Simulation summary

An ordered monolayer of the sulfonic acid C10H5F17O3S (R-SO3H → RSO3* + H*, R = 1H,1H,2H,2H-perfluorodecyl, H* on a surface anion) on bare monoclinic HfO2(-111) was studied in BEEF-vdW on rev-vdW-DF2 geometries (remark: this kind of calculation missed its lab check), where its packing density with the lower energy per molecule (2.29 vs. 3.44) equals 2.29 molecules/nm².